Simulation summary

| crystal | symmetry | system | theory | remark | result |
|---|---|---|---|---|---|
| bare Ru(0001) | - | band of the rock of CH3 bonded to C (mixed with the C-C stretch of CH3 bonded to C; the lower in wavenumber of 2 such; one mode per cell) at the reacting site after the step EtSH → SEt* + H* (EtSH dissociates at a bond to H), 1.0 nm² cell | r2SCAN+rVV10 | such values missed their lab check in r2SCAN+rVV10; the product may have lower forms | harmonic wavenumber 965 cm-1; harmonic wavenumber with D in place of H 743 cm-1 |
| Si(110) surface with all other sites capped by H | - | band of the bend of SiH bonded to Ge and two Si (2 modes per cell) at the reacting site after the step SiH2Cl2(g) → SiH2Cl* + Cl* (at two bonded surface atoms (bare Ge and bare Ge)), A$_{cell}$ = 1.3 nm² | rev-vdW-DF2 | the product may have lower forms | harmonic wavenumber (intensity-weighted mean) 600 cm-1 |
| OH-terminated amorphous SiO$_{2}$ (4.1 OH nm⁻²) | - | gain peak (mostly the O-H stretch of hydrogen-bonded OH bonded to Si) in the infrared difference spectrum (after less before, reacting groups only, field normal to the surface, 20 cm-1 line width) of the step O-H* + O-MoCl4* → (O)2MoCl3* + HCl (earlier: MoCl5 binds at O-H and loses Cl as HCl), A$_{cell}$ = 1.5 nm² | r2SCAN+rVV10 | such values missed their lab check in r2SCAN+rVV10; one small patch, and a learned potential made the glass; the product may have lower forms | harmonic wavenumber 3509 cm-1 |
| hydroxylated (0001) surface of α-Al$_{2}$O$_{3}$ at a bridging OH coverage of 15.3 nm⁻² | - | band of the bend of CH bonded to two C (mixed with the skeletal bend at CH bonded to two C and Hf; the 4th highest in wavenumber of 7 such; one mode per cell) at the reacting site after the step O-H* + Hf(MeCp)2Me(OMe) → O-Hf(MeCp)2(OMe)* + CH4, A$_{cell}$ = 1.4 nm² | r2SCAN+rVV10 | such values missed their lab check in r2SCAN+rVV10; the product may have lower forms | harmonic wavenumber 959 cm-1 |
| beta-Si3N4 | P63/m | C on Si's site next to O on N's site, charge -2, C1 symmetry, further mode above the host's phonon bands: the only one, largest on an N with 2 Si as neighbours | r²SCAN | - | harmonic wavenumber 1266 cm-1 |
| CuAu-I ordered InGaAs2 | P-4m2 | vacancy of As next to interstitial H, In and Ga in alternate (001) planes (the real alloy is mostly random), charge 0, Cs symmetry, local vibrational mode: the highest of 3, mainly a stretch of Ga-H | HSE06 at r2SCAN's lattice | the structure may be metastable in r2SCAN | harmonic wavenumber (64-site cell, one k-point) 1836 cm-1 |
| gaseous NH2I | - | name: iodoamine | ωB97X-D3(BJ) | - | harmonic wavenumber (mode 1 of 6 in ascending order) 586 cm-1; harmonic wavenumber (mode 2 of 6 in ascending order) 936 cm-1; harmonic wavenumber (mode 3 of 6 in ascending order) 1066 cm-1; harmonic wavenumber (mode 4 of 6 in ascending order) 1594 cm-1; harmonic wavenumber (mode 5 of 6 in ascending order) 3514 cm-1; harmonic wavenumber (mode 6 of 6 in ascending order) 3605 cm-1 |
| hydroxylated m-HfO$_{2}$(-111) with 2.3 terminal and 2.3 bridging OH groups per nm² | - | band of the bend of OH bonded to two Hf (the 2nd highest in wavenumber of 5 such; 2 modes per cell) at the reacting site after the step O-H* + HfI4 → O-HfI3* + HI, A$_{cell}$ = 1.3 nm² | rev-vdW-DF2 | such values missed their lab check in r2SCAN+rVV10; the product may have lower forms | harmonic wavenumber (intensity-weighted mean) 968 cm-1 |